According to r2SCAN+rVV10, Ge2SiO6 [Cm, #8] has a net magnetic moment μ of 0.00 Bohr magnetons per atom.

At the r2SCAN+D4 level, BiSb (bismuth antimonide) [Cmc2_1, #36] shows a net magnetic moment μ of 0.00 Bohr magnetons per atom.

According to r2SCAN+rVV10, Rb3Sb7 [R3, #146] has a net magnetic moment μ of 0.00 Bohr magnetons per atom.

At the HSE level, SrAg2SiSe4 [I-42m, #121] shows a net magnetic moment μ of 0.00 Bohr magnetons per atom.